Computed values

- SF5⁻ formation by electron attachment to gas-phase SF5Br with loss of a neutral bromine atom: CCSD(T)//ωB97X-D3(BJ) (remark: not checked against measurements) thermodynamic threshold energy at 0 K -2.10 eV
- gas-phase ion-pair formation e⁻ + InCl2(iPr-amd) → InCl(iPr-amd)⁺ + Cl⁻ + e⁻, iPr-amd: N,N'-diisopropylacetamidinato: B2GP-PLYP-D3(BJ)//ωB97X-D3(BJ) (remark: not checked against measurements) thermodynamic threshold energy at 0 K 6.73 eV
- the gas-phase dissociative electron attachment e⁻ + Cu(acac)(NMe3) → Cu(acac)⁻ + NMe3, acac: acetylacetonato: PBE0-D3(BJ)//ωB97X-D3(BJ) (remark: not checked against measurements) thermodynamic threshold energy at 0 K 0.86 eV
- gas-phase dissociative ionization e⁻ + Cu(acac)(py) → Cu(acac)⁺ + pyridine + 2 e⁻, acac: acetylacetonato, py: pyridine: r2SCAN-D4//ωB97X-D3(BJ) (remark: not checked against measurements; the double hybrid and the other functionals disagree) thermodynamic threshold energy at 0 K 8.81 eV
- gas-phase dissociative electron attachment e⁻ + Nb(tBu)F4 → Nb(tBu)F3⁻ + F: PBE0-D3(BJ)//ωB97X-D3(BJ) (remark: not checked against measurements; a ground state's spin is unsure) thermodynamic threshold energy at 0 K 4.48 eV
- the gas-phase dissociative electron attachment e⁻ + Pd(CO)3 → Pd(CO)2⁻ + CO: CCSD(T)//ωB97X-D3(BJ) (remark: not checked against measurements) thermodynamic threshold energy at 0 K 0.21 eV
- gas-phase dissociative electron attachment e⁻ + V(NtBu)I3 → V(NtBu)I2⁻ + I: B2GP-PLYP-D3(BJ)//ωB97X-D3(BJ) (remark: not checked against measurements; the double hybrid and the other functionals disagree; spin-contaminated) thermodynamic threshold energy at 0 K 1.27 eV
- gas-phase dissociative electron attachment e⁻ + Pd(NH2)(hfac) → Pd(NH2)⁻ + hfac, hfac: hexafluoroacetylacetonato: B2GP-PLYP-D3(BJ)//ωB97X-D3(BJ) (remark: not checked against measurements) thermodynamic threshold energy at 0 K 2.03 eV
- the gas-phase ion-pair formation e⁻ + MoCl5(OSiMe3) → MoCl5⁻ + OSiMe3⁺ (rearranged) + e⁻: B2GP-PLYP-D3(BJ)//ωB97X-D3(BJ) (remark: not checked against measurements) thermodynamic threshold energy at 0 K 4.95 eV
- gas-phase dissociative electron attachment e⁻ + RhCp(vtms)(CO) → Rh(vtms)(CO) + Cp⁻, vtms: vinyltrimethylsilane: B2GP-PLYP-D3(BJ)//ωB97X-D3(BJ) (remark: not checked against measurements) thermodynamic threshold energy at 0 K 2.06 eV
- the gas-phase dissociative electron attachment e⁻ + Nb(NtBu)F → Nb(NtBu) + F⁻: CCSD(T)//ωB97X-D3(BJ) (remark: not checked against measurements; some of this molecule's thresholds have a large triples correction) thermodynamic threshold energy at 0 K 2.67 eV
- the gas-phase dissociative ionization e⁻ + Hf(OMe)4(NMe3) → Hf(OMe)4 + NMe3⁺ + 2 e⁻: B2GP-PLYP-D3(BJ)//ωB97X-D3(BJ) (remark: not checked against measurements) thermodynamic threshold energy at 0 K 8.55 eV
- gas-phase ion-pair formation e⁻ + Sc(NH2)(NEtMe)2 → Sc(NEtMe)2⁺ (rearranged) + NH2⁻ + e⁻: r2SCAN-D4//ωB97X-D3(BJ) (remark: not checked against measurements) thermodynamic threshold energy at 0 K 8.38 eV
- the gas-phase dissociative ionization e⁻ + LaH(NEtMe)2 → La(NEtMe)2⁺ (rearranged) + H + 2 e⁻: PBE0-D3(BJ)//ωB97X-D3(BJ) (remark: not checked against measurements) thermodynamic threshold energy at 0 K 7.26 eV
- gas-phase dissociative ionization e⁻ + Ru(vtms)(CO)3 → Ru(vtms)(CO)2⁺ + CO + 2 e⁻, vtms: vinyltrimethylsilane: PBE0-D3(BJ)//ωB97X-D3(BJ) (remark: not checked against measurements) thermodynamic threshold energy at 0 K 8.16 eV
- the gas-phase dissociative electron attachment e⁻ + SbH2(OSiMe3) → SbH2 + OSiMe3⁻: CCSD(T)//ωB97X-D3(BJ) (remark: not checked against measurements) thermodynamic threshold energy at 0 K 0.47 eV